Within PET-OMat-S (machine-learned potential), Cu6In2N [Fm-3m] is found to have a lowest ω_opt(Γ) (< 0 if imaginary) of 50.24 1/cm.

Within r2SCAN+SOC, Pb2HfSe4 [I4/mmm] is found to have a calculated band gap of 0.67 eV.

Within MACE-MPA-0+D3(BJ) (machine-learned potential), BeCd5Te6 [R3] is found to have a G_Hill of 13.51 GPa, a Hill-averaged Young's modulus of 36.57 GPa, an elastic constant C11 of 59.92 GPa, an elastic constant C12 of 35.29 GPa, an elastic constant C13 of 27.10 GPa and an elastic constant C33 of 74.96 GPa.

Within r2SCAN, Ba4CaTe5 [I4/mmm] (+2.4% biaxial strain in the (110) plane, other dimensions held) (remark: without LO-TO splitting) is found to have a highest optical phonon frequency at Γ of 150 1/cm.